DFT results

## SnMo3S2Se6 (P3m1, no. 156)
DFT-LDA results
near-Fermi-level density of states (DOS, window half-width ≈ 0.4 eV): 0.199 states/eV per atom

## beta-tungsten oxide (W10O29)
r²SCAN+SOC results
near-Fermi-level density of states (DOS, window half-width ≈ 0.4 eV): 0.109 states/eV per atom

## CaIr2In9 (P6/mmm, no. 191), lattice fixed to that of BaIr2In9
GGA-PBEsol results
near-Fermi-level density of states (DOS, window half-width ≈ 0.4 eV): 0.325 states/eV per atom

## ordered V3As0.75P0.25 (Fm-3, no. 202)
BLYP results
remark: doubtful: the average over energy may be far from the value at the Fermi level itself, and can even change the other way
near-Fermi-level density of states (DOS, window half-width ≈ 0.4 eV): 0.834 states/eV per atom

## NbPt6Zn (P4/mmm)
MS-B86bl results
near-Fermi-level density of states (DOS, window half-width ≈ 0.4 eV): 0.485 states/eV per atom

## Pb5Si10C (P3m1, no. 156), lattice fixed to that of Sn5Si10C
vdW-DF2 results
near-Fermi-level density of states (DOS, window half-width ≈ 0.4 eV): 0.289 states/eV per atom

## TiTa2Mo (Pm-3m, no. 221)
r²SCAN results
near-Fermi-level density of states (DOS, window half-width ≈ 0.4 eV): 1.301 states/eV per atom
energy per atom referenced to the Fm-3m atomic arrangement: -7.062 meV atom⁻¹

## ZrV2WN2 (P2_1/m, no. 11)
r²SCAN results
near-Fermi-level density of states (DOS, window half-width ≈ 0.4 eV): 0.465 states/eV per atom
energy per atom referenced to the P4mm atomic arrangement: -93.77 meV atom⁻¹

## MnRh2WO8 (Cmmm), -3.6% biaxial strain in the (100) plane
DFT-LDA results
near-Fermi-level density of states (DOS, window half-width ≈ 0.4 eV): 0.447 states/eV per atom
DOS spin polarization near EF: 7.00 %
maximum local spin moment: 2.251 Bohr magnetons

## Hf2IrPtCu2Al2 (Fmm2)
GGA-PBEsol results
near-Fermi-level density of states (DOS, window half-width ≈ 0.4 eV): 0.479 states/eV per atom
energy per atom referenced to the P-4m2 atomic arrangement: 83.48 meV atom⁻¹

## Au2Co2TeO6 (C2/m, no. 12), under biaxial strain of +4.5% in the (010) plane, other dimensions fixed
GGA-PBEsol results
near-Fermi-level density of states (DOS, window half-width ≈ 0.4 eV): 0.598 states/eV per atom
DOS spin polarization near EF: -62.09 %
maximum local spin moment: 2.536 Bohr magnetons
strain energy: 39.02 meV atom⁻¹
average in-plane normal stress (+ tensile, − compressive): 9.478 GPa

## Co5Ti6 (Immm, no. 71), lattice fixed to that of Co5Al6
r²SCAN+rVV10 results
near-Fermi-level density of states (DOS, window half-width ≈ 0.4 eV): 1.026 states/eV per atom

## Ir2Ni (Cmcm)
GGA-PBEsol results
near-Fermi-level density of states (DOS, window half-width ≈ 0.4 eV): 1.221 states/eV per atom
energy per atom referenced to the I4/mmm atomic arrangement: -10.97 meV atom⁻¹

## Hf3Ti3S2Se10 (Cm)
rev-vdW-DF2 results
near-Fermi-level density of states (DOS, window half-width ≈ 0.4 eV): 0.277 states/eV per atom

## NbMoSi2C4 (P3m1, no. 156), P3m1-type order, 30% pairs of dissimilar atoms
r²SCAN results
remark: doubtful: the average over energy may be far from the value at the Fermi level itself, and can even change the other way
near-Fermi-level density of states (DOS, window half-width ≈ 0.4 eV): 0.418 states/eV per atom

## SnPbGe3Si (Cc)
GGA-PBEsol results
remark: doubtful: it relaxed to a cell whose proportions differ from the given one's by over 8%
near-Fermi-level density of states (DOS, window half-width ≈ 0.4 eV): 0.094 states/eV per atom
ΔE relative to the Cm ordered structure (71% unlike pairs): 0.388 meV atom⁻¹

## ZrTi3Co2Ni2Ge4 (Pm, no. 6), at 4.5 GPa
SOGGA11 results
near-Fermi-level density of states (DOS, window half-width ≈ 0.4 eV): 0.738 states/eV per atom

## BeCu2PbTe4 (C2, no. 5)
r²SCAN results
near-Fermi-level density of states (DOS, window half-width ≈ 0.4 eV): 0.339 states/eV per atom

## Ta4Al2CN (P-3m1)
OFR2 results
near-Fermi-level density of states (DOS, window half-width ≈ 0.4 eV): 0.301 states/eV per atom

## Pd8AuGe2 (C2/m, no. 12), (001) biaxial strain, ε = -1.5%
GGA-PBEsol results
near-Fermi-level density of states (DOS, window half-width ≈ 0.4 eV): 0.478 states/eV per atom
strain energy: 4.683 meV atom⁻¹
average in-plane normal stress (+ tensile, − compressive): -3.270 GPa

## Ge4SSe6Te (P3m1)
HSE06+D3(BJ) results
near-Fermi-level density of states (DOS, window half-width ≈ 0.4 eV): 0.180 states/eV per atom

## ordered Hf0.5Zr0.5C (P3m1, no. 156)
WC results
near-Fermi-level density of states (DOS, window half-width ≈ 0.4 eV): 0.176 states/eV per atom

## TiNb3S8 (P-3m1, no. 164)
TPSS results
near-Fermi-level density of states (DOS, window half-width ≈ 0.4 eV): 0.505 states/eV per atom

## Zr6FeZn5 (Immm, no. 71)
GGA-PBEsol results
near-Fermi-level density of states (DOS, window half-width ≈ 0.4 eV): 0.620 states/eV per atom
DOS spin polarization near EF: 13.67 %
Hill shear modulus: 40.54 GPa
Hill-averaged Young's modulus: 109.5 GPa
maximum local spin moment: 0.481 Bohr magnetons
Voigt-Reuss-Hill Poisson ratio ν_VRH: 0.350

## Lu2Os2O7 pyrochlore
DFT-LDA results
near-Fermi-level density of states (DOS, window half-width ≈ 0.4 eV): 0.691 states/eV per atom
DOS spin polarization near EF: -7.59 %
maximum local spin moment: 0.267 Bohr magnetons

## VPtGa (Cmcm), -1.5% uniaxial strain along [010]
GGA-PBEsol results
near-Fermi-level density of states (DOS, window half-width ≈ 0.4 eV): 0.886 states/eV per atom
maximum local spin moment: 1.253 Bohr magnetons
strain energy: 2.347 meV atom⁻¹
uniaxial stress (tension positive): -3.410 GPa

## Nb15Sn (Pm-3m, no. 221)
vdW-DF2 results
near-Fermi-level density of states (DOS, window half-width ≈ 0.4 eV): 1.168 states/eV per atom

## Pt3Ni2Al (Cmmm)
GGA-PBEsol results
near-Fermi-level density of states (DOS, window half-width ≈ 0.4 eV): 1.134 states/eV per atom
DOS spin polarization near EF: -30.03 %
Hill shear modulus: 89.89 GPa
Hill-averaged Young's modulus: 239.2 GPa
maximum local spin moment: 0.602 Bohr magnetons
Voigt-Reuss-Hill Poisson ratio ν_VRH: 0.331

## SrNdPd2As2 (Imm2, no. 44)
HSE results
near-Fermi-level density of states (DOS, window half-width ≈ 0.4 eV): 0.236 states/eV per atom
DOS spin polarization near EF: 1.87 %
maximum local spin moment: 3.041 Bohr magnetons

## CoAu2Ni3Si6 (P4mm, no. 99)
HSE results
near-Fermi-level density of states (DOS, window half-width ≈ 0.4 eV): 0.232 states/eV per atom

## V9MoW (Cm, no. 8), at 1.5 GPa
SG4 results
near-Fermi-level density of states (DOS, window half-width ≈ 0.4 eV): 1.351 states/eV per atom

## L12 LaPd3
v2-sregTM results
near-Fermi-level density of states (DOS, window half-width ≈ 0.4 eV): 0.271 states/eV per atom